compound; space group; method; result; lab value
CdCu3Cl8; C2/m, no. 12; r2SCAN+rVV10; magnetic moment 0.0 μB/atom; -
Zn5Zr; Cmmm, no. 65; r²SCAN; "reflectance (450 nm) 48 %; reflectance (550 nm) 48 %; reflectance (633 nm) 52 %; reflectance (650 nm) 52 %"; -
InPdRhCa; F-43m, no. 216; r²SCAN; "states at the Fermi level per eV per atom of its element (Ca 3d) 0.22; states at the Fermi level per eV per atom of its element (Rh 4d) 0.67; states at the Fermi level per eV per atom of its element (Pd 4d) 0.33; states at the Fermi level per eV per atom of its element (In 5s) 0.044; states at the Fermi level per eV per atom of its element (In 5p) 0.59"; -
GdLaCs2S4; P-3m1, no. 164; r2SCAN+rVV10; volume 31 Å³/atom; -
MgZrCr; P4/nmm; r²SCAN; largest spin moment within a sphere 2.54 μB; -
ZnTe; Cmcm; r2SCAN+rVV10; bulk modulus 39 GPa; ZnTe (cubic ZnS type, F-43m): bulk modulus 51 GPa (mean cation polyhedral modulus, equals crystal's by symmetry)
CuRh2Mo; Pmmn, no. 59; r²SCAN; "plasma frequency 4.29 eV; rms Fermi velocity 4.61 ×10⁵ m/s; resistivity times mean free path 13.0 ×10⁻¹⁶ Ω m²; lowest plasma frequency 3.21 eV; highest plasma frequency 4.83 eV; resistivity times mean free path along best axis 10.2 ×10⁻¹⁶ Ω m²"; -
ordered K0.5Na0.5AlH4; R-3m, no. 166; r²SCAN; "electron mass (in the ab plane) 0.46 m_e; electron mass (along c) 1.2 m_e"; -
CrCu2F6; Pnnm, no. 58; r2SCAN+U; "mean Bader charge (Cu) 1.16 e; mean Bader charge (Cr) 2.05 e; mean Bader charge (F) -0.73 e"; -
Al2GaTe3; C2/m, no. 12; r2SCAN+rVV10; "hole mass (along a) 0.44 m_e; hole mass (along b) 1.2 m_e; hole mass (normal to the ab plane) 2.6 m_e"; -
CdCuTlS2; P2/c, no. 13; r2SCAN+rVV10; "energy above hull 72 meV/atom; cohesive energy 3.25 eV/atom; density 6.11 g/cm³; formation energy with spin-orbit coupling -0.422 eV/atom"; -
AuRbI6; P-1, no. 2; r2SCAN+rVV10; "electron density of states mass 1.9 m_e; effective density of conduction states at 300 K 6.7e+19 per cm³; distance to the next conduction band 0.85 eV; hole mass 1.3 m_e; hole density of states mass 1.6 m_e; effective density of valence states at 300 K 5.2e+19 per cm³"; -
Ga2Zn2Hf; Cmcm, no. 63; r²SCAN; "mean Bader charge (Hf) 1.33 e; mean Bader charge (Zn) -0.17 e; mean Bader charge (Ga) -0.50 e"; -
AlRhZrMg; F-43m, no. 216; HSE; "computed least direct gap 1.62 eV; computed band gap with spin-orbit coupling 0.92 eV"; -
TaNaSiO5; C2/c, no. 15; r²SCAN; distance to the next valence band 0.00 eV; -
Fe3Ir; Fm-3m; r²SCAN; site moments (Ir) 0.90 μB; -